First-principles data

According to r²SCAN, the potassium interstitial in B4C (boron carbide) (space group #8) (remark: may be far off, from a poor partition) has a Q_Bader(K), q = +1 of 0.60 e and a Q_Bader(K), q = 0 of 0.60 e.
According to RPBE on rescaled r2SCAN geometries, C trapped at a vacancy of Nb in NbN (space group P-6m2) (C next to 1 N, host N displaced off the lattice sites) (remark: not checked against measurements) has a binding energy Eb between the vacancy and the C interstitial (zero-point vibrations omitted, positive if binding is favourable) of 1.97 eV and a zero-point-corrected vacancy binding energy E_bind of interstitial C (ZPE from r2SCAN, positive when binding is favorable) of 1.98 eV.